Crystal & Space group & System & Theory & Result \\
\hline
GdGa$_3$O$_6$ & R3, No. 146 & +2.4% [0001] uniaxial strain & PET-OMat-S (machine-learned potential) & lowest zone-center optical phonon frequency (negative if imaginary) 119.4 1/cm \\
Zn$_2$CdHgS$_3$Se & Amm2, No. 38 & (100) biaxial strain, ε = +2.25% & DFT (PBEsol) & lowest zone-center optical phonon frequency (negative if imaginary) 31.55 1/cm \\
β-WP$_2$ & - & (100) biaxial strain, ε = -2% & DFT (PBEsol) & lowest zone-center optical phonon frequency (negative if imaginary) 169.9 1/cm \\
β-FeB & Pnma, No. 62 & - & DFT (PBEsol) & lowest zone-center optical phonon frequency (negative if imaginary) 179.3 1/cm \\
CaPd$_3$Ge & P4mm, No. 99 & - & HSE06 hybrid DFT & lowest zone-center optical phonon frequency (negative if imaginary) 92.74 1/cm \\
K$_2$SiGeH$_6$ & Pm, No. 6 & - & DFT (PBEsol) & lowest zone-center optical phonon frequency (negative if imaginary) 67.71 1/cm; average electronic part of the relative permittivity 4.231; long-wavelength index of refraction (isotropic average) 2.057 \\
SrInF$_5$ & P$\bar{1}$, No. 2 & - & PET-MAD-S 1.6 (machine-learned potential) & lowest zone-center optical phonon frequency (negative if imaginary) -135.1 1/cm \\
AgAu & Pmma, No. 51 & fixed PdAu cell & EAM (force field) & lowest zone-center optical phonon frequency (negative if imaginary) 64.44 1/cm \\
Sn$_3$SiO$_8$ & Cmmm, No. 65 & - & DFT (PBEsol) & lowest zone-center optical phonon frequency (negative if imaginary) 119.3 1/cm; isotropic average of the lattice thermal conductivity tensor at room temperature 22.89 W m-1 K-1; directionally averaged lattice thermal conductivity at room temperature without isotope scattering 23.74 W m-1 K-1 \\
WMoRh$_2$ & Pmmm, No. 47 & - & DFT (PBEsol) & lowest zone-center optical phonon frequency (negative if imaginary) 112.1 1/cm; e-ph coupling constant 0.341; conduction-electron mean free path at room temperature 12.72 nm \\
RbKCa$_2$P$_2$ & P4mm, No. 99 & - & PET-OMat-S (machine-learned potential) & lowest zone-center optical phonon frequency (negative if imaginary) 48.28 1/cm \\
YCr2Ga2C & P4/mmm & - & r2SCAN meta-GGA & lowest zone-center optical phonon frequency (negative if imaginary) 136.2 1/cm \\
Sc$_2$S & P6$_3$mc, No. 186 & - & HSE06 hybrid DFT & lowest zone-center optical phonon frequency (negative if imaginary) 52.07 1/cm \\
WAlO$_4$ & Cmmm, No. 65 & (001) biaxial strain, ε = +1% & HSE06 hybrid DFT & lowest zone-center optical phonon frequency (negative if imaginary) 176.7 1/cm \\
Mg$_2$AgInSe$_4$ & I$\bar{4}$2m, No. 121 & (100) biaxial strain, ε = -1.5% & r2SCAN meta-GGA & lowest zone-center optical phonon frequency (negative if imaginary) 44.62 1/cm; average electronic part of the relative permittivity 5.607; long-wavelength index of refraction (isotropic average) 2.368 \\
BaCdPt$_2$Ga & I$\bar{4}$m2, No. 119 & - & HSE06 hybrid DFT & lowest zone-center optical phonon frequency (negative if imaginary) 57.57 1/cm \\
CsHF & C2/m, No. 12 & under 1.5 GPa pressure & DFT (PBEsol) & lowest zone-center optical phonon frequency (negative if imaginary) 35.62 1/cm; average electronic part of the relative permittivity 2.411; long-wavelength index of refraction (isotropic average) 1.553 \\
KYS$_2$ & R$\bar{3}$m, No. 166 & (11$\bar{2}$0) biaxial strain, ε = -1% & DFT (PBEsol) & lowest zone-center optical phonon frequency (negative if imaginary) 109.7 1/cm; average electronic part of the relative permittivity 5.055; long-wavelength index of refraction (isotropic average) 2.248 \\
BeCd4SSe4 & Imm2 & - & PET-OMAD-S (machine-learned potential) & lowest zone-center optical phonon frequency (negative if imaginary) 32.54 1/cm; isotropic average of the lattice thermal conductivity tensor at room temperature 3.864 W m-1 K-1; directionally averaged lattice thermal conductivity at room temperature without isotope scattering 3.929 W m-1 K-1 \\
TaNbCTe$_2$ & C2/m, No. 12 & - & rVV10 & lowest zone-center optical phonon frequency (negative if imaginary) 73.50 1/cm \\
Ag$_2$GeS$_3$ & Cmc2$_1$, No. 36 & - & r2SCAN meta-GGA & lowest zone-center optical phonon frequency (negative if imaginary) 26.25 1/cm \\
wurtzite-derived Mg$_2$PN$_3$ & - & -0.5% [001] uniaxial strain & r²SCAN+D3(BJ) & lowest zone-center optical phonon frequency (negative if imaginary) 245.2 1/cm; average electronic part of the relative permittivity 3.956; long-wavelength index of refraction (isotropic average) 1.989 \\
YBiO$_2$I$_2$ & P4mm, No. 99 & - & HSE06+D3(BJ) & lowest zone-center optical phonon frequency (negative if imaginary) 56.68 1/cm \\
Sr2TeH2 & I4/mmm & - & DFT (PBEsol) & lowest zone-center optical phonon frequency (negative if imaginary) 89.78 1/cm \\
Ga4AlAs3Sb2 & R3m & - & GAM & lowest zone-center optical phonon frequency (negative if imaginary) 39.51 1/cm \\
Ti$_6$AuAs$_2$ & P$\bar{6}$2m, No. 189 & - & DFT (PBEsol) & lowest zone-center optical phonon frequency (negative if imaginary) 106.7 1/cm; phonon-limited in-plane resistivity ρ$_{ab}$ at room temperature 102.0 μΩ cm; phonon-limited resistivity along the c axis at room temperature 22.64 μΩ cm; e-ph coupling constant 0.309; conduction-electron mean free path at room temperature 3.951 nm \\
Sr2Au3Ge & R-3m & -0.75% biaxial strain in the (0001) plane & HSE06 hybrid DFT & lowest zone-center optical phonon frequency (negative if imaginary) 28.06 1/cm \\
CaSnP2 & I-42d & - & DFT (PBEsol) & lowest zone-center optical phonon frequency (negative if imaginary) 68.68 1/cm \\
Sr2CaGaN3 & P4/mmm & +1.8% shear strain between [110] and [001] & DFT (PBEsol) & lowest zone-center optical phonon frequency (negative if imaginary) 61.51 1/cm \\
PdSnSb$_2$ & Cmmm, No. 65 & - & DFT (PBEsol) & lowest zone-center optical phonon frequency (negative if imaginary) 57.80 1/cm \\
V$_2$WTi & Fm$\bar{3}$m, No. 225 & under 3 GPa pressure & HSE06 hybrid DFT & lowest zone-center optical phonon frequency (negative if imaginary) 162.6 1/cm \\
Ba2SnSbO6 & Fm-3m & - & MACE-MPA-0 (machine-learned potential) & lowest zone-center optical phonon frequency (negative if imaginary) -26.79 1/cm \\